Relaxed structures from a DFT study of the reaction Si2H6* → SiH3SiH2* + H* on Si-terminated Mo3Si(110) precovered with 17.0 O per nm²

They can include metastable forms and reference structures, such as a clean host or a free molecule. Learned potentials proposed many of the starting structures, and made any amorphous part.

A slab (Mo48O23Si24), relaxed in rev-vdW-DF2 with the first 32 atoms held:
95
Lattice="11.9807 0 0 -3.9936 11.2955 0 0 0 25" pbc="T T F"
Si 5.99 0 6
Si 9.984 1.412 6
Si 1.997 2.824 6
Si 5.99 4.236 6
Si -1.997 5.648 6
Si 1.997 7.06 6
Si 5.99 8.472 6
Si -1.997 9.884 6
Mo 0.499 0.706 6.865
Mo 3.494 0.706 6.865
Mo -0.499 3.53 6.865
Mo 8.486 3.53 6.865
Mo 4.493 6.354 6.865
Mo 7.488 6.354 6.865
Mo 0.499 9.178 6.865
Mo 3.494 9.178 6.865
Mo 7.987 0.706 7.729
Mo 5.99 2.118 7.729
Mo 3.994 3.53 7.729
Mo 1.997 4.942 7.729
Mo 0 6.354 7.729
Mo -1.997 7.766 7.729
Mo 7.987 9.178 7.729
Mo 5.99 10.589 7.729
Mo 1.498 2.118 8.594
Mo 10.483 2.118 8.594
Mo 6.489 4.942 8.594
Mo 9.485 4.942 8.594
Mo 2.496 7.766 8.594
Mo 5.491 7.766 8.594
Mo -1.498 10.589 8.594
Mo 1.498 10.589 8.594
Si 4.006 1.407 9.393
Si 7.976 2.84 9.36
Si 0.009 4.277 9.441
Si 8.1 7.043 9.426
Si 7.949 11.285 9.407
Si 3.989 5.641 9.451
Si 0.059 8.462 9.49
Si 3.999 9.863 9.485
Mo 9.408 0.606 10.435
Mo 6.535 0.808 10.391
Mo 5.5 3.454 10.406
Mo 2.603 3.607 10.372
Mo -2.455 9.124 10.418
Mo 6.62 9.178 10.393
Mo -1.347 6.478 10.457
Mo 1.377 6.313 10.661
Mo 9.885 3.61 10.948
Mo 6.097 6.356 10.936
Mo 1.917 0.739 10.956
Mo -0.102 2.148 11.006
Mo 3.997 7.715 11.058
Mo 1.989 9.215 11.129
Mo -0.064 10.576 11.07
Mo 7.999 5.102 11.435
Mo 7.739 2.454 11.937
Mo 4.013 2.006 12.015
O 1.963 4.662 11.979
Mo 7.619 10.801 12.06
Mo 4.521 10.276 12.285
Mo 3.825 5.179 12.419
Mo 8.64 8.202 12.528
Mo 0.079 4.395 12.562
O 3.006 0.205 12.689
O 0.807 1.304 12.674
O 10.748 2.825 12.698
O 5.136 6.833 12.7
Mo -0.463 8.484 12.718
O 3.076 8.526 12.793
O 1.157 10.287 12.791
Si 6.156 0.368 12.922
Si -1.662 6.236 12.939
Si 5.946 8.353 12.895
Si 9.819 1.398 12.963
O 8.652 6.185 13.096
O 7.266 4.105 13.159
Si 2 7.26 13.156
Si 5.743 3.508 13.265
O 3.045 2.668 13.543
O -3.214 10.036 13.538
O 10.377 0.045 13.68
O 8.55 2.077 13.7
O 3.434 11.007 13.724
O 5.692 1.839 13.75
O 2.824 6.077 13.869
O 7.148 8.168 13.934
Si 1.578 2.127 14
O 4.83 4.569 14.041
O -0.947 5.247 14.007
Si -1.819 10.77 14.019
O 0.745 7.68 14.062
O 0.699 3.413 14.279
O -0.911 9.514 14.374
O 1.827 0.782 14.944
